Calculated properties

[ωB97M(2)//PBE0-D3(BJ)] gas-phase reaction SnCl3(NHEt) → SnHCl3 + HN=CHMe (remark: not checked against measurements): activation enthalpy at 298 K (one step) = 230.7 kJ/mol
[r2SCAN-D4//ωB97X-D3(BJ)] gas-phase silylation Ru(C2H5)Cp(CO)2 + SiH4 → Ru(SiH3)Cp(CO)2 + C2H6 (remark: not checked against measurements; part of the path wasn't followed, so the barrier may be higher): activation enthalpy at 298 K (from separated reactants, singlet path) = 133.1 kJ/mol